Computed values

r2SCAN gives RbBr2F (P4/mmm) an atomic volume of 30.0 Å³/atom.

r2SCAN gives CeMg2Si2-type BaPd2As2 an atomic volume of 22.3 Å³/atom.